Calculated properties

With r2SCAN, we obtain for Ba₂SrGa₂Sn₂ in No. 71 a free-carrier plasma energy without interband screening of 2.12 eV, a minimum Drude plasma frequency over polarization directions of 0.91 eV, a lowest plasmon frequency of 10.58 eV, an onset of interband transitions of 0.43 eV, a solar energy absorption of an opaque layer of 56 % and a visible transmittance T_vis at a film thickness of 10 nm of 25 %.
Calculations on Ba₂InGa₇ in No. 115 with r2SCAN yield a free-carrier plasma energy without interband screening of 4.07 eV, a minimum Drude plasma frequency over polarization directions of 2.66 eV, a lowest plasmon frequency of 11.87 eV, a solar energy absorption of an opaque layer of 38 %, a visible transmittance T_vis at a film thickness of 10 nm of 17 % and a spectral extent of optical hyperbolicity of 0.00 eV.
Calculations on Rh₃IrSn₄ in No. 6 with r2SCAN yield a free-carrier plasma energy without interband screening of 5.38 eV, a minimum Drude plasma frequency over polarization directions of 3.39 eV, a lowest plasmon frequency of 15.64 eV, a plasmonic figure of merit −ε′/ε″ at 633 nm of 0.18, a solar energy absorption of an opaque layer of 43 % and a visible transmittance T_vis at a film thickness of 10 nm of 30 %.
Calculations on MgHf₄In₅ in No. 123 with r2SCAN yield a free-carrier plasma energy without interband screening of 4.35 eV, a minimum Drude plasma frequency over polarization directions of 2.88 eV, a lowest plasmon frequency of 13.65 eV, a solar energy absorption of an opaque layer of 42 %, a visible transmittance T_vis at a film thickness of 10 nm of 21 % and a spectral extent of optical hyperbolicity of 0.00 eV.
Calculations on HfTiNb₁₄ in No. 65 with r2SCAN yield a free-carrier plasma energy without interband screening of 6.21 eV, a minimum Drude plasma frequency over polarization directions of 5.30 eV, a lowest plasmon frequency of 10.40 eV, a plasmonic figure of merit −ε′/ε″ at 633 nm of 0.33, a solar energy absorption of an opaque layer of 30 % and a visible transmittance T_vis at a film thickness of 10 nm of 26 %.
Calculations on Pd₂TiIn in No. 194 with r2SCAN yield a free-carrier plasma energy without interband screening of 3.35 eV, a minimum Drude plasma frequency over polarization directions of 2.48 eV, a lowest plasmon frequency of 10.53 eV, an onset of interband transitions of 0.44 eV, a plasmonic figure of merit −ε′/ε″ at 633 nm of 0.01 and a solar energy absorption of an opaque layer of 44 %.
With r2SCAN, we obtain for Zn₂Ga₄Al in No. 166 a free-carrier plasma energy without interband screening of 10.23 eV, a lowest plasmon frequency of 13.66 eV, a plasmonic figure of merit −ε′/ε″ at 633 nm of 3.2, a solar energy absorption of an opaque layer of 8 %, a visible transmittance T_vis at a film thickness of 10 nm of 10 % and a spectral extent of optical hyperbolicity of 0.00 eV.
With r2SCAN, we obtain for Ca₂InGa₂ in No. 12 a free-carrier plasma energy without interband screening of 3.13 eV, a minimum Drude plasma frequency over polarization directions of 2.36 eV, a lowest plasmon frequency of 12.19 eV, a plasmonic figure of merit −ε′/ε″ at 633 nm of 0.02, a solar energy absorption of an opaque layer of 44 % and a visible transmittance T_vis at a film thickness of 10 nm of 21 %.